Calculated properties

[DLPNO-CCSD(T)/CBS//B3LYP-D4 plus ωB97M-V/SMD solvation with no outer waters and a literature proton hydration energy] aqueous equilibrium [VO2(H2O)4]⁺ + Cl⁻ + H⁺ ⇌ [VOCl(OH)(H2O)3]⁺ + H2O (remark: not checked against measurements, and ωB97M-V/SMD's mean absolute error on binding constants is 8.1 log units): log10 of the equilibrium constant at 25 °C = -0.6
[ωB97M-V/SMD//B3LYP-D4 with no outer waters] reaction [Sb(OH)₆]⁻ + H₂O₂ ⇌ [Sb(HO₂)(OH)₅]⁻ + H₂O in aqueous solution, ligand, in any protonation state: peroxide (remark: not checked against measurements, and ωB97M-V/SMD's mean absolute error on binding constants is 8.1 log units): log10 of the equilibrium constant at 25 °C = -0.3, standard Gibbs energy of reaction at 25 °C = 1.6 kJ/mol